Computed values

| Crystal | Symmetry | System | Functional | Remark | Result |
|---|---|---|---|---|---|
| wurtzite GaN with Be on 12.5% of the cation sites and Hf on 12.5% of the cation sites | - | stress-free, one quasi-random Ga36Be6Hf6N48 cell, single domain | DFT-PBEsol | not checked against measurements | piezoelectric coefficient e33 1.83 C/m2; piezoelectric coefficient e31 -0.59 C/m2; piezoelectric coefficient e15 -0.23 C/m2; e31,f -1.37 C/m2 |
| amorphous SiO2 with 4.1 OH per nm² | - | C atom (in a molecule with no bond to the surface; bonded to 3 H and Ga; C-Ga 1.96 Å) of intact adsorbed GaMe3, coverage 0.69 per nm² | r²SCAN ΔSCF on r²SCAN+rVV10 geometries | its lab check passed, but had no case like this; one small patch, and a learned potential made the glass; the surface is metastable, as it has a lower form | C 1s core-level binding energy (CLBE, from the surface's pre-adsorption vacuum level, aligned to one measured peak) 288.77 eV |
| disilicon dinitride oxide (Si2ON2) | Cmc21 | substitutional Au impurity at the Si site | DD-RSH-CAM | - | d_NN(Au–O) at q = -1 1.95 Å; displacement of Au from the lattice site in charge state -1 0.49 Å; d_NN(Au–O) at q = -2 1.98 Å; displacement of Au from the lattice site in charge state -2 0.59 Å; d_NN(Au–O) at q = -3 1.98 Å; displacement of Au from the lattice site in charge state -3 0.89 Å |
| CH3NC(CH3)NCHO(a) → CH3NC(CH3)NCO(a) + H(a) on the Cu(111) facet | - | - | harmonic transition-state theory on RPBE//rev-vdW-DF2 | - | lg(k_fwd/s⁻¹) at 200 °C 1.3; lg(k_fwd/s⁻¹) at 300 °C 3.5; lg(k_fwd/s⁻¹) at 400 °C 5.1; lg(k_rev/s⁻¹) at 300 °C, site-normalised, unit coverages 8.6 |
| otherwise H-covered Si(001)-2×1 with rebonded SB steps | - | reaction SiH3Cl(g) → SiH3* + Cl* (dissociative adsorption) at the two atoms of the upper terrace's last dimer (bare Si and bare Si), 4.73 nm² cell | transition-state theory on rev-vdW-DF2//r²SCAN+rVV10 | r2SCAN+rVV10 missed its lab check on barriers | base-10 logarithm of the rate constant (s⁻¹) at 800 °C, with the adsorbed state as the initial state 10.8 |
| tantalum arsenide (TaAs) | I41md | unsupported 0.52-nm-thick nanosheet with (100) faces, made, conduction along [010] at 300 K, 3 atomic planes thick | RPBE on rescaled r²SCAN geometries | not checked against measurements | width-normalized ballistic conductance at ΔE_F = -0.2 eV 3.54 G₀/nm; width-normalized ballistic conductance at ΔE_F = -0.1 eV 3.93 G₀/nm; width-normalized ballistic conductance at ΔE_F = +0.1 eV 2.89 G₀/nm; width-normalized ballistic conductance at ΔE_F = +0.2 eV 2.01 G₀/nm |
| 4H-SiC | P63mc | Ag on Si's site, on the hexagonal site of Si, net spin 3 μB at charge 0 and 2 μB at charge -1 | HISS | the spin is unsure; such values missed their lab check | vertical transition energy for radiative electron capture, initial charge state 0 1.60 eV; vertical defect-to-conduction-band transition energy, initial charge -1 2.18 eV; vertical PL energy, valence band hole captured by the defect at q = -1 1.50 eV; vertical valence-band-to-defect transition energy, initial charge 0 2.08 eV |
| amorphous Ga-Zn oxide (Ga:Zn = 1:1) | - | O atom (bonded to 2 Ga and 2 Zn; 3.57 Å from the defect) at interstitial H (charge +1; as a hydroxyl; nearest metals Zn at 2.4 Å, Zn at 2.4 Å, Zn at 2.5 Å, Ga at 2.6 Å and Ga at 2.7 Å) | DFT-r2SCAN | such values missed their lab check; a learned potential made the glass; includes a lasting rearrangement of the glass | ¹⁷O quadrupolar coupling constant C_Q 3.58 MHz; quadrupolar asymmetry parameter η_Q 0.39 |
| appearance of H⁺ from gaseous FeH(CO)3 under electron impact (co-products: Fe(CO)3 + 2 e⁻) | - | - | B2GP-PLYP-D3(BJ)//ωB97X-D3(BJ) | not checked against measurements; spin-contaminated | 0 K thermochemical limit for the reaction 16.33 eV |
| bare ruthenium(0001) | - | reaction HfCp(NMe2)3 → Hf(C5H5)(NMe2)2* + NMe2* (HfCp(NMe2)3 = (cyclopentadienyl)tris(dimethylamido)hafnium) at a full inhibitor layer of pyridine (bound by pyridine → pyridine*; 2.5 per nm²), 1.57 nm² supercell, gas pressure 10 Pa | transition-state theory on r²SCAN+rVV10 | not checked against measurements; the inhibitors move aside, over an unknown barrier; the product can fall back, so it assumes a further step that takes 1 s; with estimated vibrations | log10(r_net / s⁻¹) per site at 150 °C, competing reactions neglected -17.4; log10(r_net / s⁻¹) per site at 250 °C, competing reactions neglected -18.0; log10(r_net / s⁻¹) per site at 350 °C, competing reactions neglected -18.4 |
| antipolar orthorhombic (Pbca) HfO2 with La on 6.25% of the cation sites and F on 3.12% of the anion sites | - | stress-free, one quasi-random Hf30La2O62F2 cell | DFT-r2SCAN | not checked against measurements | calculated energy band gap (counting any defect levels) 4.7 eV |
| gas-phase reaction TeMe(NH2) → TeMe + NH2 | - | - | a collision-limit estimate on ωB97M-V//PBE0-D3(BJ) | not checked against measurements; spin-orbit coupling is treated only roughly | log10(k∞,max/s⁻¹) at 200 °C -6.1; log10(k∞,max/s⁻¹) at 300 °C -2.0; log10(k∞,max/s⁻¹) at 400 °C 0.9 |
| As-doped oxide etching by HF(aq) (cluster Si(OH)3-OAs(OH)2, Si-O bond broken) | - | associative attack at 1 molar etchant, with 3 more water molecules included explicitly | LC-ωPBE-D3(BJ)/SMD//B3LYP-D4 | this method missed its lab check | Gibbs energy change ΔG for forming the prereaction complex from the separated reactants at 25 °C 18.7 kJ/mol; free energy of the Si–F bond-forming transition state TS1 relative to the isolated reactants at 25 °C 50.4 kJ/mol; G_rel of the intermediate (adduct, 25 °C, separated reactants as reference) 36.7 kJ/mol; relative Gibbs energy of TS2 (Si-O cleavage and H transfer, 25 °C, separated reactants = 0) 40.6 kJ/mol; G_rel of the product complex (25 °C, reference: infinitely separated reactants) 1.8 kJ/mol |
| an isolated pair of neutral Sr and Nb atoms | - | lowest electronic state found, classical scattering by the repulsive part of the potential, by centre-of-mass energy | scalar-relativistic r²SCAN | not checked against measurements | diffusion cross-section Q⁽¹⁾ at E = 100 eV 4.91 Å²; diffusion cross-section Q⁽¹⁾ at E = 300 eV 3.09 Å²; diffusion cross-section Q⁽¹⁾ at E = 1000 eV 1.66 Å²; diffusion cross-section Q⁽¹⁾ at E = 3000 eV 0.857 Å² |
| interstitial C at the coincidence interface of Pnma NiSi(010) with Ta-terminated WC-type TaN(0001) | - | interfacial solute density of one atom per 1.42 nm², 5:19 surface cells in coincidence at 7.4°, TaN side strained by 3.5% and -3% | RPBE | the same calculation in r2SCAN missed its lab check; an idealized interface, with no sites tried inside the TaN; the conductor would break within itself first | change in ideal work of separation per segregant atom, Rice-Wang thermodynamic model, segregant on the TaN fracture surface (negative if embrittling) -1.07 eV |
| the gas-phase protolysis SiHCl3 + (CH3)3CNH2 → SiCl3NHC(CH3)3 + H2 | - | - | PBE0-D3(BJ)//ωB97X-D3(BJ) | the same calculation in ωB97M-V missed its lab check on activation energies | ΔH‡(298 K) relative to separated reactants on the singlet surface 124.1 kJ/mol |
| amorphous In-Ga oxide (In:Ga = 1:1) | - | O atom (neighbours Ga at 1.85 Å (which has 4 O), Ga at 1.91 Å (4 O), Ga at 1.91 Å (4 O)), defect-free, quenched sample 2, 1 eV broadening, energy scale calibrated to ZnO's measured peak | r²SCAN with half a core hole | not checked against measurements; a learned potential made the glass | O K-edge σ_abs at peak 1 of 2 1.54 Mb; O K-edge absorption cross section at the 2nd of 2 peaks 0.51 Mb |
| gaseous SiH2MeCl | - | name: chloro(methyl)silane | PBE0-D3(BJ)//ωB97X-D3(BJ) | not checked against measurements; the ion is at best metastable | vertical photodetachment energy of the anion 1.77 eV |
| OH-covered β-Ga2O3(010) (terminal hydroxyl density 5.8 nm⁻², bridging hydroxyl density 5.8 nm⁻²) | - | surface Ga atom (bonded to 4 O; 1.6 Å below the surface's top heavy atom; one of 4 alike) | r²SCAN ΔSCF on r²SCAN+rVV10 geometries | its lab check passed, but had no case like this | binding energy offset of the gallium 2p3/2 photoemission peak from the substrate's own peak 0.03 eV; Ga 2p3/2 CLS in the initial-state approximation, relative to the substrate peak -0.12 eV; final-state contribution to the Ga 2p3/2 core-level shift relative to the substrate peak 0.15 eV |
| gas-phase dissociation AlCl2(OtBu) → AlCl(OtBu) + Cl | - | - | ωB97M-V//ωB97X-D3(BJ) | not checked against measurements | D_0 5.13 eV |
| Hf0.5Zr0.5O2:Ba (Pca2₁, 3.12% cation-site substitution, 1.56% of O sites vacant for charge balance) | - | (001)-oriented film at 0% biaxial strain, single Zr16Hf15BaO63 special quasirandom structure | DFT-r2SCAN | not checked against measurements | a lattice parameter 5.288 Å; lattice constant b 5.054 Å; lattice parameter c 5.106 Å |
| gaseous AuMe2(PMe3) | - | name: dimethyl(trimethylphosphine)gold | ωB97M-V//ωB97X-D3(BJ) | - | change in cation energy upon geometry optimization from the neutral structure -0.53 eV; energy change on geometry relaxation after vertical electron attachment to the neutral (anion breaks into loosely associated fragments) -1.51 eV |
| a-InGaZnO (In:Ga:Zn = 1:1:2) | - | O atom (neighbours Ga at 1.89 Å (which has 3 O), Zn at 1.98 Å (4 O), Zn at 2.07 Å (4 O), In at 2.27 Å (6 O); 2.43 Å from the defect) at an O vacancy (charge 0; the missing O was bonded to 2 Ga and 1 Zn; nearest metals Ga at 1.4 Å, Ga at 1.4 Å, Zn at 2.1 Å, In at 3.1 Å and Zn at 3.2 Å) | r²SCAN with half a core hole | such values missed their lab check; a learned potential made the glass | E_onset(with defect) − E_onset(without defect) for the same atom's O K-edge absorption 0.40 eV; O K-edge XANES centroid shift (same atom, with defect minus without) -0.40 eV |
| free-standing ZrO2 slab (parent phase: non-polar orthorhombic Pbcn, orientation: (100), cation layers: 6) | - | Miller indices referred to a 5.0 × 5.6 × 5.2 Å cell, 1 H2O adsorbed per 29 Å² surface cell on each side | r²SCAN+rVV10 | not checked against measurements; the Pbcn crystal isn't quite a minimum | average Bader charge on the cations of cation plane 1, counting inwards from the surface (mean of the two sides) 2.64 e; average Bader charge on the cations of cation plane 2, counting inwards from the surface (mean of the two sides) 2.67 e; average Bader charge on the cations of cation plane 3, counting inwards from the surface (mean of the two sides) 2.68 e |
| (0001) face of beta-Si3N4 carrying 6.0 NH2 and 6.0 NH groups per square nanometer | - | etch step (*N)2SiF2 + HF(g) + iPrOH(g) → (*N)SiF3 + *NH + CH3(CH(CH3)(OH))(g) (HF breaking the Si-N back bond, with iPrOH as the proton's relay; once the site has reacted with 1 HF; the site also has a dative bond to *NH2), supercell cross-section 1.50 nm² | RPBE//r²SCAN+rVV10 | not checked against measurements; other bonds change too | reaction energy from separated reactants to separated products at the most favorable site found -1.34 eV |
| BaAg | Pnma | r2SCAN structure, axes b < c < a | r²SCAN + spin-orbit coupling + Boltzmann transport with a constant mean free path | the same calculation in r2SCAN missed its lab check; the mean Hall coefficient's sign depends on the scattering that is assumed | weak-field ordinary Hall coefficient at 295 K with the magnetic field along the a axis 0.379 ×10⁻¹⁰ m³/C; ordinary Hall coefficient R_0 at 295 K in a weak field parallel to b (negative for electron-like carriers) -6.22 ×10⁻¹⁰ m³/C; low-field ordinary Hall coefficient R_H at 295 K for B ∥ c 0.090 ×10⁻¹⁰ m³/C; orientationally averaged weak-field ordinary Hall coefficient at 295 K -1.92 ×10⁻¹⁰ m³/C |
| LiRuGa2 | Fm-3m | Fuchs–Sondheimer p = 0, no grain-boundary scattering, averaged over orientations | RPBE + a Boltzmann size-effect model | not checked against measurements; its bulk resistivity comes from a calculation that missed its lab check | square-wire resistivity at 295 K and 5 nm linewidth 37.7 μΩ·cm; square-wire resistivity at 295 K and 10 nm linewidth 28.8 μΩ·cm; square-wire resistivity at 295 K and 20 nm linewidth 24.5 μΩ·cm; square-wire resistivity at 295 K and 50 nm linewidth 22.1 μΩ·cm |
| amorphous In-Zn oxide (In:Zn = 1:1) | - | Zn atom (bonded to 4 O at 1.93 to 1.98 Å) (the higher in coupling of 2 such), defect-free, quenched sample 3 | DFT-r2SCAN | such values missed their lab check; a learned potential made the glass | zinc-67 quadrupolar coupling C_Q 29.0 MHz; quadrupolar asymmetry parameter η_Q 0.25 |
| C | Fd-3m | N on C's site, charge 0, spin 1/2, about C3v symmetry, nucleus: C with 4 C at 1.53 to 1.54 Å, 3.73 Å from the atom with the most spin, mean of 3 alike | DD-PBE0 on HSE06 geometries | - | ¹³C Fermi contact term a 12.0 MHz; ¹³C anisotropic hyperfine parameter b (A∥ = a + 2b) 1.11 MHz; N↑ − N↓ in the atom's Voronoi cell 0.009 electrons |
| bare TiN(100) | - | reaction MoCl5 → MoCl4* + Cl* at a full inhibitor layer of ethanol (bound by EtOH → C2H5O* + ½ H2; 6.7 per nm²), 1.78 nm² cell | r²SCAN+rVV10 | not checked against measurements; an unconfirmed saddle; the adsorbed precursor is ionized, so this holds only at about one per cell | surface reaction barrier starting from the adsorbed state 0.66 eV |
| isolated O⁰–Cd⁰ atom pair | - | lowest-energy spin-unrestricted solution found | scalar-relativistic r²SCAN | - | ⟨S²⟩ value at R = 0.5 Å 0.00; ⟨S²⟩ value at R = 0.6 Å 0.00; ⟨S²⟩ value at R = 0.7 Å 0.00; ⟨S²⟩ value at R = 0.8 Å 0.00; ⟨S²⟩ value at R = 0.9 Å 0.00; ⟨S²⟩ value at R = 1 Å 0.00 |
| IGZO (InGaZnO4) | P2/m | substitutional Al impurity at the Ga site next to a vacant O site, cation-ordered structure, O site coordinated by 1 Ga + 3 In (mean distance 2.15 Å), total magnetic moment 0 μB for q = +2 and 1 μB for q = +1 | DFT-r2SCAN | one charge is never the lowest (negative U); the pair isn't bound at some charges; one charge would lose its carrier to a band; this method missed its lab check | (+2/+1) thermodynamic transition level above the valence band edge 1.83 eV; (+2/+1) thermodynamic transition level below the conduction band edge -0.04 eV |